Ag$_2$PbBr$_4$ (C2/m, No. 12), (010) surface, 11.2-Å-thick slab / DFT (LDA) / electron affinity: 4.2 eV
InSbSe$_3$ (P3m1, No. 156), ultrathin sheet, number of layers: 1 / rVV10 (remark: doubtful) / electron affinity: 4.9 eV